Computed values

Formula; Space group; Case; Method; Seebeck coefficient at 300 K and an electron concentration of 10²⁰ cm⁻³ in the constant relaxation time approximation [uV/K]; Seebeck coefficient at 300 K and a hole concentration of 10²⁰ cm⁻³ in the constant relaxation time approximation [uV/K]
CsRb4AuSn4; I-4; temperature: 300, doping: 20; a constant relaxation time in r2SCAN; -192; 263